Formula; Case; Functional; Remark; Result
aqueous cleavage of the B-O bond of [B(OH)F2-OSiH3]⁻ (a cluster model of borosilicate glass) by water (helped by H3PO4); dissociative reaction path, 1 M etchant, 3 added explicit waters; ωB97M-V/SMD//B3LYP-D4; this method missed its lab check; "Gibbs free energy of the reactant complex relative to the separated reactants at 25 °C 6.9 kJ mol⁻¹; Gibbs energy of the first transition state relative to the separated reactants (B-O breaks and H transfer, 25 °C) 69.3 kJ/mol; free energy of the bond-cleaved intermediate (no replacement group bound) with respect to the isolated reactants at 25 °C 59.2 kJ mol⁻¹; ΔG_PC relative to isolated reactants (T = 25 °C) 13.6 kJ mol⁻¹"
the aqueous cleavage of the Si-O bond of Si(OSiH3)2(OCH3)-OSiH3 (a cluster model of SiO2) by HF2⁻; 3 further explicit waters, etchant at 1 mol/L, associative path; LC-ωPBE-D3(BJ)/SMD//B3LYP-D4; this method missed its lab check; "Gibbs free energy of the reactant complex relative to the separated reactants at 25 °C 31.9 kJ mol⁻¹; ΔG_TS1 relative to the sum of the isolated reactants (Si–F bond making, T = 25 °C) 60.5 kJ mol⁻¹; Gibbs energy of the addition intermediate at 25 °C measured from the isolated reactants 34.5 kJ mol⁻¹; Gibbs energy of the Si–O cleavage/H-transfer transition state TS2 at 25 °C relative to the reactants at infinite separation 67.8 kJ mol⁻¹; ΔG_PC relative to isolated reactants (T = 25 °C) 24.7 kJ mol⁻¹"
Si-C cleavage by H3PO4(aq) in Si(OH)3-CH2SiH3 (cluster model for SiC or SiCO); dissociative reaction path, 1 M etchant, 3 added explicit waters; ωB97M-V/SMD//B3LYP-D4; this method missed its lab check; "Gibbs free energy of the reactant complex relative to the separated reactants at 25 °C 24.7 kJ mol⁻¹; free energy ΔG of the first reaction intermediate (scissile bond intact) relative to the separate reactants at 25 °C 147.5 kJ mol⁻¹; free energy of INT2 (bond broken, no replacement group bound) with respect to the isolated reactants at 25 °C 127.2 kJ mol⁻¹; Gibbs energy of the third intermediate relative to the separated reactants (with the bond broken and nothing in its place, 25 °C) 125.8 kJ/mol; ΔG‡ of TS4 measured from the separated reactants (Si–O bond-forming step, 25 °C) 131.5 kJ mol⁻¹; ΔG_PC relative to isolated reactants (T = 25 °C) -60.9 kJ mol⁻¹"
the aqueous cleavage of the Al-O bond of Al(OH)2(H2O)-OAl(OH)2(H2O) (a cluster model of Al2O3) by H2O2 (keeping its O-O bond); 3 further explicit waters, etchant at 1 mol/L, a path on which the metal first binds the new group; DLPNO-CCSD(T)/CBS//B3LYP-D4 plus ωB97M-V/SMD solvation; "this method missed its lab check; includes the metal's uptake of water; the metal may hold too few waters; forms with a further bridge, which can be much lower, were left out"; "Gibbs free energy of the reactant complex relative to the separated reactants at 25 °C 4.4 kJ mol⁻¹; ΔG_TS1 relative to the sum of the isolated reactants (Al–O bond making, T = 25 °C) 6.0 kJ mol⁻¹; Gibbs energy change at 25 °C from the separated reactants to the first intermediate (bond uncleaved, metal bearing a new group other than water) 1.7 kJ mol⁻¹; G_rel of the 2nd TS (H transfer, 25 °C, reference: reactants at infinite separation) 29.9 kJ mol⁻¹; second-intermediate free energy referenced to the free reactants (bond not yet broken, entering group other than water bonded to the metal, 25 °C) 11.7 kJ mol⁻¹; G(TS3, Al-O breaking) − ΣG(isolated reactants) at 25 °C 62.5 kJ mol⁻¹"
OH⁻-induced splitting of Hf(OH)2F-OHf(OH)3 (HfO2 model cluster) at its Hf–O bond under aqueous conditions; 3 extra explicit H2O, [etchant] = 1 M, hydrolysis pathway; PBE0-D3(BJ)/SMD//B3LYP-D4; "this method missed its lab check; includes the metal's uptake of water; the metal may hold too few waters; forms with a further bridge, which can be much lower, were left out"; "Gibbs free energy of the reactant complex relative to the separated reactants at 25 °C -128.6 kJ mol⁻¹; transition-state Gibbs energy with respect to the separated reactants (Hf–O scission, 25 °C) -77.7 kJ mol⁻¹; ΔG_PC relative to isolated reactants (T = 25 °C) -86.1 kJ mol⁻¹"
Y–O bond cleavage in Y(OH)F(H2O)-OY(OH)2(H2O) (a cluster model of Y2O3) by F⁻ in aqueous solution; 3 additional explicit waters, etchant concentration 1 mol/L, via initial coordination of the entering group to the metal; LC-ωPBE-D3(BJ)/SMD//B3LYP-D4; "this method missed its lab check; includes the metal's uptake of water; the metal may hold too few waters; forms with a further bridge, which can be much lower, were left out"; "Gibbs free energy of the reactant complex relative to the separated reactants at 25 °C -25.3 kJ mol⁻¹; ΔG_TS1 relative to the sum of the isolated reactants (Y–F bond making, T = 25 °C) -11.6 kJ mol⁻¹; free energy at 25 °C of the intermediate with the bond unbroken and a new non-aqua ligand on the metal centre, relative to the isolated reactants -66.9 kJ mol⁻¹; ΔG_TS2 relative to the free reactants (Y-O breaking, T = 25 °C) -26.1 kJ mol⁻¹; ΔG_PC relative to isolated reactants (T = 25 °C) -30.3 kJ mol⁻¹"
OH⁻-induced rupture of the Si–C bond of Si(CH2SiH3)2(OH)-CH2SiH3 (a molecular model of SiC or SiCO) in aqueous media; 3 additional explicit water molecules, 1 M etchant, associative mechanism; PBE0-D3(BJ)/SMD//B3LYP-D4; this method missed its lab check; "Gibbs free energy of the reactant complex relative to the separated reactants at 25 °C -3.1 kJ mol⁻¹; ΔG_TS1 relative to the sum of the isolated reactants (Si–O bond making, T = 25 °C) 71.6 kJ mol⁻¹; Gibbs energy of the addition intermediate at 25 °C measured from the isolated reactants 55.3 kJ mol⁻¹; ΔG(isolated reactants → transition state 2) for Si–C cleavage accompanied by H transfer at 25 °C 122.9 kJ mol⁻¹; ΔG_PC relative to isolated reactants (T = 25 °C) -72.7 kJ mol⁻¹"
HF2⁻-induced splitting of Ge(SiH3)F2-SiH3 (SiGe model cluster) at its Ge–Si bond under aqueous conditions; 3 additional explicit water molecules, 1 M etchant, associative mechanism; ωB97M-V/C-PCM//B3LYP-D4; this method missed its lab check; "Gibbs free energy of the reactant complex relative to the separated reactants at 25 °C 5.4 kJ mol⁻¹; relative Gibbs free energy of TS1 (Ge-O bond forming and 2 H transfers, 25 °C, separated reactants set to zero) 59.2 kJ mol⁻¹; Gibbs free energy of the first intermediate (adduct) relative to the separated reactants at 25 °C 39.7 kJ mol⁻¹; Gibbs energy of the second transition state relative to the separated reactants (Ge-F forms, Ge-O breaks and H transfer, 25 °C) 56.8 kJ/mol; G(INT2, adduct) − G(separated reactants) at 25 °C 12.7 kJ mol⁻¹; G_rel of TS3 (Ge–F formation + H transfer, 25 °C, zero at isolated reactants) 88.1 kJ mol⁻¹"
aqueous cleavage of the Si-O bond of Si(CH3)(OH)2-OSiH3 (a cluster model of a low-k organosilicate) by NH2OH (by its O); 3 additional explicit water molecules, 1 M etchant, associative mechanism; ωB97M-V/C-PCM//B3LYP-D4; this method missed its lab check; "Gibbs free energy of the reactant complex relative to the separated reactants at 25 °C 26.4 kJ mol⁻¹; ΔG_TS1 relative to the sum of the isolated reactants (Si–O bond making, T = 25 °C) 62.3 kJ mol⁻¹; Gibbs energy of the addition intermediate at 25 °C measured from the isolated reactants 56.1 kJ mol⁻¹; ΔG_TS2 relative to the free reactants (Si-O breaking, T = 25 °C) 101.0 kJ mol⁻¹; ΔG_PC relative to isolated reactants (T = 25 °C) 44.6 kJ mol⁻¹"
wet-etch step in which aqueous NH2OH, reacting through its O, breaks the W-O bond of WO2(OH)-OWO2OH (cluster model for WO3); 3 additional explicit waters, etchant concentration 1 mol/L, via initial coordination of the entering group to the metal; PBE0-D3(BJ)/SMD//B3LYP-D4; "this method missed its lab check; includes the metal's uptake of water; the metal may hold too few waters; forms with a further bridge, which can be much lower, were left out"; "Gibbs free energy of the reactant complex relative to the separated reactants at 25 °C -47.5 kJ mol⁻¹; Gibbs free energy of the first transition state (W-O bond formation and H transfer) relative to the separated reactants at 25 °C -19.6 kJ mol⁻¹; Gibbs energy change at 25 °C from the separated reactants to the first intermediate (bond uncleaved, metal bearing a new group other than water) -47.4 kJ mol⁻¹; G_rel of the 2nd TS (H transfer, 25 °C, reference: reactants at infinite separation) -8.6 kJ mol⁻¹; second-intermediate free energy referenced to the free reactants (bond not yet broken, entering group other than water bonded to the metal, 25 °C) -17.1 kJ mol⁻¹; ΔG_PC relative to isolated reactants (T = 25 °C) -9.0 kJ mol⁻¹"
wet-etch step in which aqueous HCl breaks the Ge-O bond of GeH2(GeH3)-OH (a cluster representing germanium); associative reaction path, 1 M etchant as a preformed complex, 3 added explicit waters; LC-ωPBE-D3(BJ)/SMD//B3LYP-D4; this method missed its lab check; "Gibbs free energy of the reactant complex relative to the separated reactants at 25 °C 9.7 kJ mol⁻¹; relative Gibbs free energy of TS1 (Ge-Cl bond forming and 2 H transfers, 25 °C, separated reactants set to zero) 23.4 kJ mol⁻¹; Gibbs energy of the addition intermediate at 25 °C measured from the isolated reactants -3.9 kJ mol⁻¹; ΔG_PC relative to isolated reactants (T = 25 °C) -3.3 kJ mol⁻¹"
aqueous cleavage of the Si-O bond of Si(OH)-O at a bridgehead of the cage Si(OSiH2O)3SiH (a cluster model of SiO2) by water; model with 3 extra explicit waters, reacting associatively in pure water; ωB97M-V/C-PCM//B3LYP-D4; this method missed its lab check; "Gibbs free energy of the reactant complex relative to the separated reactants at 25 °C 19.7 kJ mol⁻¹; ΔG_TS1 relative to the sum of the isolated reactants (Si–O bond making, T = 25 °C) 56.6 kJ mol⁻¹; Gibbs energy of the addition intermediate at 25 °C measured from the isolated reactants 54.2 kJ mol⁻¹; ΔG‡ of TS2 (Si–O scission with 3 H transfers, 25 °C) measured from the separated reactants 104.6 kJ mol⁻¹; ΔG_PC relative to isolated reactants (T = 25 °C) 19.7 kJ mol⁻¹"
the aqueous cleavage of the Si-N bond of Si(OH)3-NH2 (a cluster model of silicon nitride) by OH⁻ with N(CH3)4⁺; 3 further explicit waters, etchant at 1 mol/L, its parts already together, associative path; PBE0-D3(BJ)/SMD//B3LYP-D4; this method missed its lab check; "Gibbs free energy of the reactant complex relative to the separated reactants at 25 °C -13.7 kJ mol⁻¹; ΔG_TS1 relative to the sum of the isolated reactants (Si–O bond making, T = 25 °C) 40.5 kJ mol⁻¹; Gibbs free energy of the first intermediate (adduct) relative to the separated reactants at 25 °C 20.9 kJ mol⁻¹; G_rel of the 2nd TS (H transfer, 25 °C, reference: reactants at infinite separation) 23.5 kJ mol⁻¹; G(INT2, adduct) − G(separated reactants) at 25 °C 1.4 kJ mol⁻¹; Int3 adduct free energy vs. free reactants (25 °C) -5.1 kJ mol⁻¹"
Si-O bond breaking by H2O, with assistance from H3PO4, in the water-solvated SiF3-OSi(OH)3 cluster model of SiO2; 3 additional explicit water molecules, 1 M etchant, associative mechanism; LC-ωPBE-D3(BJ)/SMD//B3LYP-D4; this method missed its lab check; "Gibbs free energy of the reactant complex relative to the separated reactants at 25 °C 13.2 kJ mol⁻¹; Gibbs free energy of the first intermediate (adduct) relative to the separated reactants at 25 °C 9.9 kJ mol⁻¹; Gibbs free energy change ΔG on going from the separated reactants to the second TS (Si–O bond formation) at 25 °C 36.8 kJ mol⁻¹; G(INT2, adduct) − G(separated reactants) at 25 °C 17.2 kJ mol⁻¹; Int3 adduct free energy vs. free reactants (25 °C) 28.6 kJ mol⁻¹; ΔG(isolated reactants → Si–O cleavage TS4) at 25 °C 40.7 kJ mol⁻¹"
Si–N bond cleavage in the silicon oxynitride cluster model Si(OSiH3)3-NHSiH3 by HF2⁻ in aqueous solution; 3 additional explicit water molecules, 1 M etchant, associative mechanism; ωB97M-V/C-PCM//B3LYP-D4; this method missed its lab check; "Gibbs free energy of the reactant complex relative to the separated reactants at 25 °C 35.2 kJ mol⁻¹; ΔG_TS1 relative to the sum of the isolated reactants (Si–F bond making, T = 25 °C) 55.8 kJ mol⁻¹; Gibbs free energy of the first intermediate (adduct) relative to the separated reactants at 25 °C 34.7 kJ mol⁻¹; G_rel of the 2nd TS (H transfer, 25 °C, reference: reactants at infinite separation) 48.2 kJ mol⁻¹; G(INT2, adduct) − G(separated reactants) at 25 °C 24.8 kJ mol⁻¹; G(TS3, Si-N breaking) − ΣG(isolated reactants) at 25 °C 40.0 kJ mol⁻¹"
aqueous-phase attack of the NH2O⁻ ion that cleaves the Si–N bond of Si(OH)3-NH2 (a cluster representing silicon nitride); 3 additional explicit water molecules, 1 M etchant, associative mechanism; ωB97M-V/SMD//B3LYP-D4; this method missed its lab check; "Gibbs free energy of the reactant complex relative to the separated reactants at 25 °C -21.3 kJ mol⁻¹; ΔG_TS1 relative to the sum of the isolated reactants (Si–O bond making, T = 25 °C) 16.2 kJ mol⁻¹; Gibbs free energy of the first intermediate (adduct) relative to the separated reactants at 25 °C 6.3 kJ mol⁻¹; G_rel of the 2nd TS (H transfer, 25 °C, reference: reactants at infinite separation) 23.3 kJ mol⁻¹; G(INT2, adduct) − G(separated reactants) at 25 °C 1.7 kJ mol⁻¹; Gibbs free energy of TS3 (H transfer) relative to the separated reactants at 25 °C 2.9 kJ mol⁻¹"